{"compound": "RuLiO3", "space_group": "C2/m", "method": "DFT (r2SCAN)", "lattice constant a [Å]": 4.933, "lattice constant b [Å]": 8.498, "lattice constant c [Å]": 4.975}
{"compound": "HgGaAlS3Se", "space_group": "P1", "system": "Tl substituting for Hg, 1 in 5", "method": "DFT (r2SCAN)", "lattice constant a [Å]": 5.688, "lattice constant b [Å]": 5.756, "lattice constant c [Å]": 6.480, "mean distance from the doped site to its 4 nearest neighbours [Å]": 2.778, "change in volume per atom [%]": 1.827}